formula & symmetry & system & functional & remark & result & measured \\
\hline
ScBiS (scandium bismuth sulfide) & P4/nmm & - & PET-OMat-S (machine-learned potential) & without LO-TO splitting & highest zone-center phonon frequency 298 cm-1 & - \\
Lu3CuO6 & P-1 & +3% uniaxial strain along [100], other dimensions held & r2SCAN & without LO-TO splitting & highest zone-center phonon frequency 631 cm-1 & - \\
TaSiP & P4/nmm & - & SG4 & without LO-TO splitting & highest zone-center phonon frequency 480 cm-1 & - \\
wurtzite CdO & - & - & HSE06 & - & calculated band gap 1.11 eV & CdO (Fm-3m): optical gap = 2.5 eV (direct) \\
C11b Cr$_{2}$Al & - & - & PBEsol & without LO-TO splitting & highest zone-center phonon frequency 397 cm-1 & - \\
BaPb$_{3}$S$_{4}$ (barium lead sulfide) & Cmmm & uniaxially strained by +1.6% along [010] & r2SCAN & - & longest distance from Pb to its first shell of neighbours 3.092 Å; mean transverse strain -0.194 % & - \\
Zr-Ta-W compound Zr$_{8}$TaW & P$\bar{1}$ & - & PBEsol & - & bulk modulus 104 GPa & - \\
Hg$_{2}$Cd$_{2}$S$_{3}$Se & P3m1 & - & HSE06 & - & calculated smallest direct gap 0.908 eV & - \\
GaSeS & Pmna & - & PBEsol & doubtful: it relaxed to a cell whose proportions differ from the given one's by over 8% & mean electron effective mass 0.45 m_e & - \\
Ca$_{4}$Al$_{3}$GaAs$_{4}$O$_{4}$ & P1 & - & MACE-MPA-0 (machine-learned potential) & - & formation energy -1.75 eV/atom & - \\
Ge3SSeTe & #8 & - & PET-OMat-S (machine-learned potential) & without LO-TO splitting & highest zone-center phonon frequency 229 cm-1 & - \\
In4CN2O & I-42m & - & r²SCAN+SOC & - & calculated band gap 0.00 eV & - \\
MgZn$_{5}$S$_{3}$Se$_{3}$ & P3m1 & - & PBEsol & - & lowest optical phonon at the zone centre (negative if imaginary) 32.22 cm⁻¹; mean electronic relative permittivity 6.353; lattice thermal conductivity across the c axis at 300 K 12.86 W/(m K); mean lattice thermal conductivity at 300 K with a single isotope of each element 11.45 W/(m K); long-wavelength refractive index (mean over directions) 2.520 & - \\
Bi$_{2}$Sb$_{4}$O$_{8}$Se & P$\bar{1}$ & - & r²SCAN+D4 & - & formation energy -1.24 eV/atom & - \\
NbReSSe$_{3}$ & P3m1 & - & r²SCAN+D3(BJ) & - & largest spin moment on one atom 0.569 μB & - \\
Si$_{4}$GeC$_{3}$ & Cm & - & vdW-DF3-opt2 & doubtful: it includes the strain energy of another functional's geometry & energy of mixing from SiGe and SiC in the C2/m structure 103.9 meV/atom & - \\